Computed values

At the binary-encounter-Bethe (BEB) theory on G0W0 levels//ωB97X-D3(BJ) level, gaseous i-C3F7 (name: heptafluoroisopropyl radical) (remark: not checked against measurements) shows a total electron-impact ionization cross section Q_ion(100 eV) of 12.2 Å², a total electron-impact ionization cross section Q_ion(200 eV) of 11.4 Å², a total electron-impact ionization cross section Q_ion(500 eV) of 7.69 Å² and a total electron-impact ionization cross section Q_ion(1000 eV) of 4.93 Å².